Calculated properties

Sc₂InYN₄ (R3̄m) by PBEsol => mean electron mass 0.39 electron masses
BeCl₂ (P3₁21) by PBEsol => mean electron mass 0.43 electron masses